tetragonal B2NP (P-4m2), under 4 GPa by HSE06 -> computed band gap Eg 1.27 eV
chalcopyrite BeGeN2 by r2SCAN -> average volume per atom 9.2 Å³/atom
trigonal NbVW (P3m1) by HSE06 -> density of states within about 0.2 eV of the Fermi energy 0.895 states/eV per atom, average vF 4.414 10⁵ m/s
MgYAg2 (Fm-3m) by r2SCAN -> density of states within about 0.2 eV of the Fermi energy 0.690 states/eV per atom, average vF 5.370 10⁵ m/s, G_VRH 18.38 GPa, Young's modulus (Voigt–Reuss–Hill average) 50.79 GPa, elastic modulus C11 93.09 GPa, elastic modulus C12 61.01 GPa
monoclinic SrSnN2O8 (C2/m) by QSGW -> computed band gap Eg 6.59 eV
rhombohedral NaAlHf2O6 (R3) by PBEsol -> elastic modulus C44 85.57 GPa, frequency of the highest optical mode at Γ in the computed cell 792.1 1/cm, VRH Poisson's ratio 0.270, vL (polycrystal) 6.114 km/s, S-wave velocity of the polycrystalline material 3.433 km/s, Debye temperature (elastic) 504.6 K
monoclinic MgSnO3 (P2_1/m), -1.6% [010] uniaxial strain by HSE06 -> computed band gap Eg 4.25 eV [experiment: MgSnO3 (phase not stated): optical gap 3.38 eV (film, direct allowed, spray-deposited from 1:1 Mg:Sn solution, annealed at 500 C, Tauc plot)]
tetragonal Cd2SiTe4 (I-42m) by PBEsol -> εs 11.5
Co2Al2SiGe (Imma) by GAM -> net spin moment 0.03 μ_B/atom
monoclinic FeIr3 (P2/m) by HSE06 -> net spin moment 0.00 μ_B/atom
triclinic AgCuCdSnSeS3 (P1), +3% equibiaxial strain in (010) by r2SCAN -> a-axis length 5.808 Å, unit-cell parameter b 5.449 Å, length of lattice vector c 7.326 Å, mass density 4.983 g cm⁻³, average distance from each atom to its closest neighbor 2.420 Å, shortest Sn–neighbor distance in the first coordination shell 2.458 Å
orthorhombic MgZn2S2Te (Imm2) by PBEsol -> K0 60 GPa